Simulation summary

We ran DFT (PBEsol) on InAl4As4Sb in R3m and found that its heat of formation is -0.30 eV/atom.